- Ru4Si3Ge in R3, -1.2% [1-100] uniaxial strain: PBEsol mean atomic volume 13.1 Å3/atom
- NbRh2Co in Ama2: HSE06 (remark: doubtful: the cells may be in different spin or electronic states, so their differences needn't come from the stated change) mean atomic volume 13.4 Å3/atom